Simulation summary

Compound & Symmetry & System & Functional & Lowest ω_opt(Γ) (< 0 if imaginary) [1/cm] \\
\hline
CdCl₂ & R3̄m, No. 166 & +1.5% uniaxial deformation along [11̄00] & PBE+D3(BJ) & 125.8 \\